Computed values

| Crystal | Space group | Functional | Remark | ΔH_f [eV atom⁻¹] | experimental value |
|---|---|---|---|---|---|
| TiNb2N3 | P-6m2 | rev-vdW-DF2 | doubtful: it includes the strain energy of another functional's geometry | -1.51 | - |
| Ti3VO8 | Immm | WC | doubtful: it includes the strain energy of another functional's geometry | -3.10 | - |
| Cs2TlAs | Amm2 | HSE06 | - | -0.33 | - |
| θ-Al2O3 | - | r²SCAN+rVV10 | doubtful: it includes the strain energy of another functional's geometry | -3.40 | Al2O3 (rhombohedral, R-3c): formation enthalpy = -1675.7 kJ/mol (298 K) |
| Lu2TaNbO8 | C2 | r²SCAN | - | -3.51 | - |
| InAlPSb | Cc | HSE06 | - | -0.36 | - |
| LaSe2 | P21/c | vdW-DF-cx | doubtful: it includes the strain energy of another functional's geometry | -1.86 | - |
| Sc2Pt2Se7 | Fd-3m | r²SCAN | - | -0.98 | - |
| UCu2P2 | P-3m1 | LDA | doubtful: it includes the strain energy of another functional's geometry | -0.49 | - |
| Ga6TeSe2S3 | P3m1 | rev-vdW-DF2 | - | -0.57 | - |
| GaScAlN2P | Cm | PET-OMAD-S (machine-learned potential) | - | -0.86 | - |
| Sc2AgAuAl2 | P3 | HSE06 | - | -0.62 | - |